AM05 predicts that Sc substituting for Nb (site 2 of 3) in HfNb3Al2C2 (P3m1) (1 in 12) has a near-Fermi-level density of states (DOS, window half-width ≈ 0.4 eV) of 0.337 states/eV per atom.